Computed values

We ran harmonic transition-state theory on RPBE//rev-vdW-DF2 on AlCl(ad) + H(ad) → Al(ad) + HCl(ad) on Al/Ni-terminated NiAl(110) and found that its common logarithm of the rate constant of the forward reaction in s⁻¹ per site, at 200 °C and unit coverages is -10.6, its common logarithm of the rate constant of the forward reaction in s⁻¹ per site, at 300 °C and unit coverages is -6.5, its common logarithm of the rate constant of the forward reaction in s⁻¹ per site, at 400 °C and unit coverages is -3.5 and its lg(k_rev/s⁻¹) at 300 °C, site-normalised, unit coverages is 11.4. When the elementary step cyclo[C(CHC)CH(O)CHCCHCH]* + O* -> cyclo[C(CHC)CH(O)CHCCCH]* + OH* on the Ru(10-11) surface is calculated with harmonic transition-state theory on RPBE//rev-vdW-DF2, the common logarithm of the rate constant of the forward reaction in s⁻¹ per site, at 200 °C and unit coverages is -7.6, the common logarithm of the rate constant of the forward reaction in s⁻¹ per site, at 300 °C and unit coverages is -4.0, the common logarithm of the rate constant of the forward reaction in s⁻¹ per site, at 400 °C and unit coverages is -1.4 and the lg(k_rev/s⁻¹) at 300 °C, site-normalised, unit coverages is 1.1.